formula & case & method & remark & frozen-atom removal energy (to take neutral HfF4 far away with every atom frozen) [eV] \\
\hline
monoclinic HfO$_{2}$($\bar{1}$11), initially bare, with O replaced by 2 F at 5.3 per nm² & recoil ejection of HfF4 from the surface, kick along the outward normal to the group HfF4 as a whole with ligands that it shared with its neighbours, which has 3 Hf-O, 1 Hf-F and 4 F-Hf bonds to the surface and whose Hf lies 1.86 Å below the highest atom, 1.31 nm² cell at 0 K & PBEsol on r2SCAN geometries & not checked against measurements & 14.94 \\